First-principles data

Compound, Case, Functional, Si–O(leaving group) Wiberg bond index, q_IAO(central Si) [e], IAO charge on the leaving O [e]
second intermediate in the aqueous cleavage of the Si-O bond of SiF3-OB(OH)2 (a cluster model of borosilicate glass) by water, "3 further explicit waters, in pure water, associative path; at this point: adduct", ωB97M-V/SMD//B3LYP-D4, 0.64, 2.01, -0.87
third transition state in the aqueous cleavage of the Si-O bond of SiF3-OAs(OH)2 (a cluster model of arsenic-doped oxide) by HF, "3 further explicit waters, etchant at 1 mol/L, associative path; at this point: H transfer", ωB97M-V/SMD//B3LYP-D4, 0.49, 1.98, -0.84